Simulation summary

Calculations on Bi5Y4Ca (Immm) with r²SCAN+rVV10 yield a resistivity times mean free path along worst axis of 65.8 ×10⁻¹⁶ Ω m².